DFT results

[r2SCAN] monoclinic ZrO2 (P21/c), Mg on Zr's site next to N on O's site, charge +3, at a 3-fold site of O, C1 symmetry, local vibrational mode: the highest of 3 (remark: its lab check passed, but had no case like this): ν_harm(¹⁵N) − ν_harm(¹⁴N) for isotopic substitution of the defect N = -23.8 cm^-1, ¹⁶O → ¹⁸O isotope shift of the harmonic frequency for an O atom 1.26 Å from the defect N atom = -22.2 cm^-1
[r2SCAN] beta-Ga2O3 (C2/m), oxygen–silicon defect pair (O_i–Si_Ga), charge -1, at a 4-fold site of Ga, C1 symmetry, local vibrational mode: the 3rd highest of 3 (remark: its lab check passed, but had no case like this; the structure may be metastable in r2SCAN; may lie within the host's longitudinal optical band): ²⁸Si→³⁰Si isotope shift of the harmonic frequency for the defect's Si atom = -2.4 cm^-1, harmonic wavenumber shift Δν on substituting ¹⁸O for ¹⁶O at the defect's oxygen site = -3.9 cm^-1
[r2SCAN] B1 MgO, scandium–boron defect pair (ScMg–BMg), charge +2, Cs symmetry, local vibrational mode: the 4th highest of 4 (remark: its lab check passed, but had no case like this): harmonic vibrational frequency shift on substituting ¹⁰B for the defect's ¹¹B = 21.2 cm^-1
[r2SCAN] w-AlN, nitrogen–silicon defect pair (N_i–Si_Al), charge +1, Cs symmetry, local vibrational mode: the highest of 2, mainly a stretch of N-N: ν_harm(¹⁵N) − ν_harm(¹⁴N) for isotopic substitution of the defect N = -27.1 cm^-1, ²⁸Si→³⁰Si isotope shift of the harmonic frequency for the defect's Si atom = -1.0 cm^-1, harmonic isotopic shift on substituting ¹⁵N for ¹⁴N at a site 1.36 Å from the defect's N = -16.2 cm^-1
[r2SCAN] ZnTe (F-43m), hydrogen–aluminum defect pair (H_i–Al_Zn), charge 0, C3v symmetry, local vibrational mode: the highest of 3, mainly a stretch of Al-H: harmonic frequency shift on replacing the defect's hydrogen with deuterium = -505.2 cm^-1, harmonic frequency ratio r = ω(H)/ω(D) for deuterium substitution of the defect's hydrogen = 1.393
[r2SCAN] wurtzite GaN (P63mc), manganese–boron defect pair (MnGa–BGa), charge +2, Cs symmetry, local vibrational mode: the 5th highest of 8 found about its light atoms, mostly of atoms other than the defect's B, in a phonon gap (remark: its lab check passed, but had no case like this): harmonic ¹⁴N → ¹⁵N isotope shift for an N atom 1.53 Å from the defect B atom = -8.1 cm^-1
[r2SCAN] diamond-cubic Ge (Fd-3m), C on Ge's site next to interstitial F, at the measured lattice, charge +1, Cs symmetry, local vibrational mode: the 2nd highest of 4: harmonic isotopic shift Δν relative to ¹²C on ¹³C labeling of the defect's C atom = -17.4 cm^-1
[r2SCAN] 4H-SiC, fluorine–beryllium defect pair (F_i–Be_Si), 4H polytype, charge -1, C1 symmetry, local vibrational mode: the 4th highest of 5, mostly of atoms other than the defect's F and Be, in a phonon gap (remark: its lab check passed, but had no case like this): ¹²C→¹³C isotope shift of the harmonic frequency for one C atom 1.84 Å from the defect's Be = -11.4 cm^-1